DFT results

gaseous tetrakis(diethylamido)hafnium (Hf(NEt2)4), Hf atom (bonded to 4 N), in the isolated-molecule limit by PBEsol ΔSCF on r²SCAN+rVV10 geometries (remark: its lab check passed, but lacked some of these elements; less sure for a transition metal in a compound) -> ΔBE(Hf 4f7/2) vs. gas-phase HfCl₄ (reference Hf bonded to 4 Cl) -4.11 eV
RuOCp adsorbed on Ru(10-15) by optB88-vdW//rev-vdW-DF2 (remark: the same calculation in rev-vdW-DF2 missed its lab check) -> formation energy relative to Ru(s), CH₄(g), H₂O(g) and H₂(g) 3.40 eV
gas-phase dissociation Ru(allyl)2(CO)⁻ → Ru(allyl)(CO)⁻ + allyl by ωB97M-V//ωB97X-D3(BJ) (remark: not checked against measurements; a ground state's spin is unsure) -> 0 K dissociation energy 2.75 eV
moly disilicide (I4/mmm, No. 139), isolated 0.78 nm thick (001) slab, 6 atomic planes, both surfaces ending in Si 1.29 Å above the adjacent Mo plane as cut, ordered H overlayer adsorbed on the upper surface at a coverage of 9.7 atoms nm⁻² by r²SCAN -> perpendicular offset Δz of H above the highest-lying atom of the film 1.49 Å, shortest H(ads)–Si interatomic distance 1.49 Å
Si dangling bond back-bonded to three O atoms near the interface of SiO₂ on Si₀.₇₅Ge₀.₂₅(110) strained to Si, 4.3 Å into the amorphous SiO2 from interface 2, total charge 0, reaction: Si• + H2 → Si-H + H by HISS (remark: one path at one site in one model; the reactants have a lower arrangement; the same calculation in HSE06 missed its lab check) -> barrier for the forward reaction 0.24 eV
α-quartz silicon(IV) oxide (P3₂21, No. 154), O interstitial, most stable configuration of each charge state by DD-r²SCAN (remark: not checked against measurements) -> relaxation volume in charge state 0 15.7 Å^3, strain derivative of the formation energy in charge state 0 under tensile biaxial strain in the (001) plane -35 meV/%, strain derivative of the defect formation energy for uniaxial stress along [100] (tensile strain positive), charge state 0, minimum over defect orientations -16 meV/%, dE_f/dε for uniaxial stress ∥ [100] (ε > 0 in tension, q = 0, max. over orientations) -13 meV/%
a-InGaZnO₄ at a low density of 4.75 g/cm³, O atom (bonded to 2 In, 1 Ga and 1 Zn; to 1 In, 1 Ga and 1 Zn without the defect; 2.98 Å from the defect) at an O vacancy (charge +2; the missing O was bonded to 1 In and 1 Ga; nearest metals In at 2.4 Å, Ga at 2.5 Å, In at 3.0 Å, Ga at 3.3 Å and Zn at 3.3 Å) by r²SCAN (remark: such values missed their lab check; a learned potential made the glass; includes a lasting rearrangement of the glass) -> nuclear quadrupole coupling constant C_Q of ¹⁷O -2.23 MHz, quadrupole asymmetry parameter η 0.73
TiCl₄ on clean monoclinic HfO₂(001), molecular adsorbate, areal density 0.95 nm⁻² by HSE06-D3//r²SCAN+rVV10 (remark: not checked against measurements; the surface is metastable, as it has a lower form; at best metastable, as a reacted form is lower in r2SCAN+rVV10) -> adsorption energy E_ads (negative = exothermic) -3.27 eV